Simulation summary

Task: estimate the LDA on r2SCAN+rVV10 geometries result for a wurtzite Al0.67Sc0.33N(0001) capacitor with short-circuited W(110) electrodes (8 cation planes thick, ordered alloy with zigzag chains of the rarer cation, bcc W strained to fit the film, abrupt single-domain model, with 1/3 N added for each outermost cation at its top interface, polarized away from the top interface) (remark: the same calculation in HSE06 missed its lab check).
Answer: electron barrier height for polarization directed away from the interface 0.94 eV, conduction-band offset from the electrode Fermi level (P toward the interface) 1.16 eV, hole Schottky barrier height with polarization pointing away from the interface 1.85 eV and depth of the valence-band maximum below the electrode Fermi level (P toward the interface) 1.62 eV

Task: estimate the ωB97M-V without VV10//ωB97X-D3(BJ) result for gaseous Ti(OMe)4(AsH3) (name: (arsine)tetramethoxotitanium) (remark: not checked against measurements).
Answer: static electronic polarizability (α_xx + α_yy + α_zz)/3 21.4 Å^3

Task: estimate the ωB97M-V/SMD//B3LYP-D4 result for F⁻-mediated splitting of Ti(OH)3-OTi(OH)3 (TiO2 model cluster) at its Ti–O bond under aqueous conditions (4 further explicit waters, etchant at 1 mol/L, a path on which the metal first binds the new group) (remark: this method missed its lab check; includes the metal's uptake of water; the metal may hold too few waters; forms with a further bridge, which can be much lower, were left out).
Answer: reactant-complex free energy at 25 °C, referenced to the free reactants 5.8 kJ mol⁻¹, free energy of the Ti–F bond-forming transition state TS1 relative to the isolated reactants at 25 °C 6.7 kJ mol⁻¹, Gibbs free energy of the intermediate (bond intact, new non-water ligand on the metal) relative to the separated reactants at 25 °C -22.9 kJ mol⁻¹, ΔG‡(TS2) with respect to the separated reactants for Ti–O bond scission at 25 °C 14.4 kJ mol⁻¹ and ΔG_PC relative to isolated reactants (T = 25 °C) 1.3 kJ mol⁻¹

Q: What does HSE06 ΔSCF on r2SCAN+rVV10 geometries give for a surface F atom (bonded to 3 Hf; 3.6 Å below the adsorbate-free surface's top heavy atom; one of 2 alike) beside intact adsorbed NMe3 on surface-fluorinated (-111)-oriented monoclinic HfO2 (fluorine areal density 18.3 nm⁻²) (coverage 0.76 per nm²) (remark: its lab check passed, but had no case like this; the surface is metastable, as it has a lower form; a bond of the surface opens)?
A: The E_B(F 1s) (adsorbate-free surface E_vac = 0, calibrated to one experimental line) is 692.86 eV.